When a neutral missing In atom (v_In) (site 2 of 6) in In6Al2P5As3 (P1) (32-atom cell) is calculated with r2SCAN meta-GGA (remark: doubtful: the moment doesn't fit the electron count, so bands are partly filled on this k-mesh), the net μ_spin per cell is 1.582 μ_B and the maximum atom-resolved spin moment is 0.382 μ_B. We ran r2SCAN meta-GGA on Sb substituting for Se in Cs2AgNbSe4 (C2/c) (1 in 16) and found that its net μ_spin per cell is 1 μ_B and its maximum atom-resolved spin moment is 0.332 μ_B.